Computed values

TiSiO4 (titanium orthosilicate) (No. 109) was studied in vdW-DF2 (remark: doubtful: it includes the strain energy of another functional's geometry), where its energy of mixing from TiO2 and SiO2 in the P42/mnm structure equals 78.80 meV/atom.